ScNbN2 (P63/mmc); HSE06 hybrid DFT; calculated E_gap: 0.43 eV
ordered Mg0.5Zn0.5Te (I-42d), (103) surface; r2SCAN meta-GGA; surface energy σ: 0.46 J m⁻²
Ti2TcAl (Fm-3m); r2SCAN meta-GGA; volume per atom: 15.3 Å³/atom
Ba4BiSbTe (I212121); optB86b-vdW; ΔEf: -1.33 eV atom⁻¹